{"formula": "tetragonal Ba2CuTeO6", "sg": "No. 139", "case": "(110)-plane biaxial strain: +1%", "xc": "PBEsol", "maximum site-projected spin moment [μ_B]": 0.576, "E(ε) − E(0) [meV atom⁻¹]": 0.844, "average of the two in-plane principal stresses (tension taken as positive) [GPa]": 1.260}
{"formula": "rhombohedral Co3GeSnS2", "sg": "No. 166", "case": "(0001)-plane biaxial strain: -1.5%", "xc": "HSEsol", "maximum site-projected spin moment [μ_B]": 0.500}